Computed values

formula & system & method & remark & E$_{th}$ (thermochemical, 0 K) [eV] \\
\hline
gas-phase dissociative electron attachment e⁻ + InH2(iPr) → InH(iPr)⁻ + H & - & PBE0-D3(BJ)//ωB97X-D3(BJ) & not checked against measurements & 1.57 \\
the gas-phase ion-pair formation e⁻ + MoO2H → Mo(O)H⁺ + O⁻ + e⁻ & - & PBE0-D3(BJ)//ωB97X-D3(BJ) & not checked against measurements & 12.84 \\
Br⁺ fragment ion production via e⁻ + TaBr$_{4}$ → TaBr$_{3}$ + Br⁺ + 2e⁻ in the gas phase & - & B2GP-PLYP-D3(BJ)//ωB97X-D3(BJ) & not checked against measurements; a ground state's spin is unsure & 15.65 \\
the gas-phase dissociative electron attachment e⁻ + TaCl2Br2 → TaClBr2 + Cl⁻ & - & r2SCAN-D4//ωB97X-D3(BJ) & not checked against measurements; a ground state's spin is unsure & 0.98 \\
gas-phase ion-pair formation e⁻ + AlH(OiPr) → Al(OiPr)⁺ + H⁻ + e⁻ & - & r2SCAN-D4//ωB97X-D3(BJ) & not checked against measurements & 9.29 \\
the gas-phase dissociative ionization e⁻ + SiH2F(NsBu2) → SiH2F⁺ + NsBu2 + 2 e⁻ & - & ωB97M-V//ωB97X-D3(BJ) & not checked against measurements & 12.17 \\
the gas-phase dissociative electron attachment e⁻ + InCl3(PMe3) → InCl2(PMe3) + Cl⁻ & - & B2GP-PLYP-D3(BJ)//ωB97X-D3(BJ) & not checked against measurements & 0.52 \\
electron-attachment-induced cleavage of vapor-phase BH$_{2}$(AsH$_{3}$) into neutral BH(AsH$_{3}$) and the atomic hydrogen anion & - & ωB97M-V//ωB97X-D3(BJ) & not checked against measurements; a ground state's spin is unsure; a species has a lower, rearranged form; the neutral has a lower form & 3.57 \\
the gas-phase dissociative electron attachment e⁻ + Co(C2H4) → Co⁻ + C2H4 & - & B2GP-PLYP-D3(BJ)//ωB97X-D3(BJ) & not checked against measurements; a ground state's spin is unsure & -0.75 \\
gas-phase dissociative electron attachment e⁻ + MoCl(NCMe)2 → MoCl(NCMe)⁻ + MeCN & NCMe: acetonitrile & PBE0-D3(BJ)//ωB97X-D3(BJ) & not checked against measurements & -0.49 \\
SnCl$_{4}$⁻ + H$_{2}$O channel of dissociative attachment to SnCl$_{4}$(OH$_{2}$) in the gas phase & - & ωB97M-V//ωB97X-D3(BJ) & not checked against measurements & -2.15 \\
the gas-phase dissociative ionization e⁻ + GaHMe2 → GaMe2⁺ + H + 2 e⁻ & - & ωB97M-V//ωB97X-D3(BJ) & not checked against measurements & 9.30 \\
GaCl$_{2}$⁻ + H$_{2}$O channel of dissociative attachment to GaCl$_{2}$(OH$_{2}$) in the gas phase & - & B2GP-PLYP-D3(BJ)//ωB97X-D3(BJ) & not checked against measurements & -2.46 \\
OH⁻ + CuCl fragmentation channel in DEA to gaseous CuCl(OH) & - & PBE0-D3(BJ)//ωB97X-D3(BJ) & not checked against measurements; the double hybrid and the other functionals disagree & 1.01 \\
gas-phase dissociative ionization e⁻ + tBuNHNH2 → (CH3)3CNNH2 + H⁺ + 2 e⁻ & parent molecule: tert-butylhydrazine & B2GP-PLYP-D3(BJ)//ωB97X-D3(BJ) & this method's mean absolute error is over its lab check's limit & 16.87 \\
gas-phase dissociative ionization e⁻ + SnCl2(NMe2) → SnCl(NMe2)⁺ + Cl + 2 e⁻ & - & B2GP-PLYP-D3(BJ)//ωB97X-D3(BJ) & not checked against measurements; a structure keeps a stray imaginary mode & 10.00 \\
the gas-phase dissociative ionization e⁻ + (CH2SiH3)2 → SiH3CH2CH2SiH2⁺ + H + 2 e⁻ & parent molecule: 1,4-disilabutane & B2GP-PLYP-D3(BJ)//ωB97X-D3(BJ) & not checked against measurements & 10.03 \\
polar dissociation of an isolated IrOF molecule to IrF⁺ and O⁻ by electron impact & - & PBE0-D3(BJ)//ωB97X-D3(BJ) & not checked against measurements; includes a large, rough spin-orbit shift & 13.60 \\
EI fragmentation of gaseous Ru(C$_{2}$H$_{4}$) to Ru⁺ (Ru(C$_{2}$H$_{4}$) + e⁻ → Ru⁺ + C$_{2}$H$_{4}$ + 2e⁻) & - & ωB97M-V//ωB97X-D3(BJ) & not checked against measurements; an atom's spin-orbit lowering may be too small & 8.43 \\
polar dissociation of an isolated TiOBr$_{2}$ molecule to TiBr$_{2}$⁺ and O⁻ by electron impact & - & r2SCAN-D4//ωB97X-D3(BJ) & not checked against measurements & 13.14 \\
EI fragmentation of gaseous Co(O$_{2}$CH) to Co⁺ (Co(O$_{2}$CH) + e⁻ → Co⁺ + O$_{2}$CH + 2e⁻) & - & PBE0-D3(BJ)//ωB97X-D3(BJ) & not checked against measurements & 11.36 \\
gas-phase dissociative ionization e⁻ + Ti(tBu)Cl3 → Ti(tBu)Cl2⁺ + Cl + 2 e⁻ & - & PBE0-D3(BJ)//ωB97X-D3(BJ) & not checked against measurements & 11.30 \\
the gas-phase dissociative electron attachment e⁻ + PH(SiH3) → P(SiH3)⁻ + H & - & r2SCAN-D4//ωB97X-D3(BJ) & not checked against measurements & 1.57 \\
gas-phase dissociative ionization e⁻ + InMe(NH2) → InMe⁺ + NH2 + 2 e⁻ & - & ωB97M-V//ωB97X-D3(BJ) & not checked against measurements & 9.05 \\
electron-attachment-induced cleavage of vapor-phase MoOClBr into neutral MoOCl and the atomic bromine anion & - & r2SCAN-D4//ωB97X-D3(BJ) & not checked against measurements & 0.54 \\
reaction CoCl$_{2}$(NH$_{3}$)(g) + e⁻ → CoCl(NH$_{3}$)⁻(g) + Cl(g) & - & CCSD(T)//ωB97X-D3(BJ) & not checked against measurements; a ground state's spin is unsure & 3.21 \\
F⁺ fragment ion production via e⁻ + WF$_{5}$(SH) → WF$_{4}$(SH) + F⁺ + 2e⁻ in the gas phase & - & B2GP-PLYP-D3(BJ)//ωB97X-D3(BJ) & not checked against measurements & 21.59 \\
the gas-phase dissociative ionization e⁻ + P(O)H → PO + H⁺ + 2 e⁻ & - & ωB97M-V//ωB97X-D3(BJ) & not checked against measurements & 16.26 \\
polar dissociation of an isolated FeCl$_{2}$(CO)$_{2}$ molecule to FeCl$_{2}$(CO)⁻ and CO⁺ by electron impact & - & PBE0-D3(BJ)//ωB97X-D3(BJ) & not checked against measurements & 12.14 \\
the gas-phase dissociative ionization e⁻ + Zr(OEt)2 → Zr(OEt)⁺ + OEt + 2 e⁻ & - & r2SCAN-D4//ωB97X-D3(BJ) & not checked against measurements; a ground state's spin is unsure; a structure keeps a stray imaginary mode & 10.52 \\
the gas-phase dissociative ionization e⁻ + WO2Me → W(O)Me⁺ + O + 2 e⁻ & - & B2GP-PLYP-D3(BJ)//ωB97X-D3(BJ) & not checked against measurements & 15.02 \\
gas-phase ion-pair formation e⁻ + Ga(iPr) → Ga⁺ + iPr⁻ + e⁻ & - & CCSD(T)//ωB97X-D3(BJ) & not checked against measurements & 8.48 \\